{"formula": "monoclinic Nb₂Ca₂O₇", "sg": "C2/m, No. 12", "case": "sodium atom occupying a calcium lattice site, 1 in 6", "expt.": "undoped Nb2Ca2O7 (phase not stated): band gap = 4.3 eV (powder)", "xc": "HSE", "computed largest spacing between adjacent energy levels near the Fermi level [eV]": 5.072, "computed highest occupied to lowest unoccupied eigenvalue gap [eV]": 0.083, "net spin magnetization integrated over the cell [Bohr magnetons]": 1, "maximum site-projected spin moment [Bohr magnetons]": 0.201}
{"formula": "RuTaZr", "case": "(110)-cut slab, about 11 Å thick, with Co for the outermost Ru", "xc": "HSE12s", "DOS within ~0.2 eV of E_F [states/eV per atom]": 0.389, "spin polarization P close to the Fermi level [%]": 18.47, "maximum site-projected spin moment [Bohr magnetons]": 1.889}
{"formula": "orthorhombic CdAg₂GeSe₂Te₂(110) surface", "sg": "Fmm2, No. 42", "case": "6.1 Å film", "xc": "HSE", "computed smallest direct gap [eV]": 1.781}
{"formula": "trigonal MoTa₂(112̄0) surface", "sg": "P3̄m1, No. 164", "case": "9.1 Å film", "xc": "GGA-PBEsol", "electron work function [eV]": 4.72}
{"formula": "tetragonal CuPN₂", "sg": "I4̄2d, No. 122", "case": "vanadium atom occupying a copper lattice site, 1 in 8", "xc": "optPBE-vdW", "net spin magnetization integrated over the cell [Bohr magnetons]": 3.998, "maximum site-projected spin moment [Bohr magnetons]": 2.773}
{"formula": "cubic Ni₆Sc₂B(111) surface", "sg": "Fm3̄m, No. 225", "case": "8.6 Å film", "xc": "HSE", "remark": "doubtful: it includes the strain energy of another functional's geometry", "γ_surf [J/m2]": 1.70}
{"formula": "orthorhombic Zr₃GeN", "sg": "Cmcm, No. 63", "case": "scandium atom occupying a zirconium lattice site (14-fold site), 1 in 18", "xc": "r2SCAN+SOC", "DOS within ~0.4 eV of E_F [states/eV per atom]": 0.455}
{"formula": "tetragonal GaRh₂Ir₄Mo", "sg": "P4/mmm, No. 123", "xc": "GGA-PBEsol", "cell volume per atom [Å³/atom]": 14.0}
{"formula": "cubic FeMn₇", "sg": "Fm3̄m, No. 225", "case": "cobalt atom occupying a manganese lattice site (next to 12 Mn), 1 in 28", "xc": "r²SCAN", "remark": "doubtful", "DOS within ~0.4 eV of E_F [states/eV per atom]": 1.121}
{"formula": "trigonal RhKRb₂Cl₆", "sg": "P3̄m1, No. 164", "case": "sulfur atom occupying a chlorine lattice site, 1 in 18", "xc": "r2SCAN+rVV10", "remark": "doubtful", "computed largest spacing between adjacent energy levels near the Fermi level [eV]": 0.811}
{"formula": "VMoRu", "sg": "P4/nmm", "case": "(101) surface, 11.5 Å film", "xc": "r2SCAN+SOC", "electron work function [eV]": 3.96}
{"formula": "tetragonal GaCuBe₂Se₄", "sg": "I4̄2m, No. 121", "case": "silver atom occupying a copper lattice site, 1 in 4", "xc": "MS-PBEl", "computed largest spacing between adjacent energy levels near the Fermi level [eV]": 1.883, "computed highest occupied to lowest unoccupied eigenvalue gap [eV]": 1.883}
{"formula": "orthorhombic Mo₄Ni₃CrB₄", "sg": "Aem2, No. 39", "xc": "HISS", "remark": "doubtful: it includes the strain energy of another functional's geometry", "alloy formation enthalpy from the P4/nbm parent compounds CrMoB and NiMoB [meV per atom]": 4.820}
{"formula": "tetragonal FeSrB", "sg": "P4/nmm, No. 129", "case": "sodium atom occupying a strontium lattice site, 1 in 8", "xc": "GGA-PBEsol", "DOS within ~0.4 eV of E_F [states/eV per atom]": 0.767, "spin polarization P close to the Fermi level [%]": -27.36, "net spin magnetization integrated over the cell [Bohr magnetons]": 6.113, "maximum site-projected spin moment [Bohr magnetons]": 0.742}
{"formula": "orthorhombic ordered Sc₀.₄In₀.₄Ga₀.₂N(010) surface", "sg": "Immm, No. 71", "case": "9.1 Å film", "xc": "optB88-vdW", "electron affinity χ [eV]": 3.72}
{"formula": "hexagonal AlLa₆Te₂(101̄0) surface", "sg": "P6̄2m, No. 189", "case": "22.4 Å film", "xc": "GGA-PBEsol", "electron work function [eV]": 2.97}